Simulation summary

r2SCAN run on diamond-cubic Ge in Fd-3m, vacancy of Ge next to interstitial F, at the measured lattice, charge -3 finished: ⟨q_Bader⟩ over 2 Ge atoms at 4.2 Å from the defect centre = -0.01 e, Bader atomic charge at a single Ge site (distance to defect centre: 4.4 Å) = -0.05 e, ⟨q_Bader⟩ over 2 Ge atoms at 4.5 Å from the defect centre = -0.04 e
r2SCAN run on monoclinic Ga2O3, Be–Ge complex (Be_Ga–Ge_Ga), charge 0, on the Ga site with 4 O at 1.84 to 1.87 Å, atom: Ge with 4 O at 1.76 to 1.79 Å, part of the defect finished: QTAIM atomic charge of Ge in the ground state = 2.44 e